Computed values

| crystal | symmetry | system | theory | quasiparticle ionisation energy (IE) from G_0W_0 [eV] | one-shot GW electron affinity at the most stable facet [eV] |
|---|---|---|---|---|---|
| Ga2SnTe | I-42d | (110) surface | band alignment in G0W0 (on r2SCAN's bands) | 5.09 | 4.44 |